DFT results

[r²SCAN+rVV10] RbAu2Br5Cl2 (C2/c), no spin: formation energy = -0.7 eV/atom
[PBE force theorem, mean field] AgF7Ru (P21, monoclinic), transition: Néel: mean-field Néel temperature by the force theorem = 75 K